DFT results

Task: estimate the LDA result for rhombohedral AlBSb<sub>2</sub> (space group R3m) (remark: doubtful: the gap is so narrow that the bands may be crossed or inverted).
Answer: theoretical smallest direct gap 0.040 eV